DFT results

When SnGe2Sb2Te6 in R3m (at 4 GPa) is calculated with r²SCAN+rVV10, the density of states within about 0.4 eV of the Fermi level is 0.234 states/eV per atom.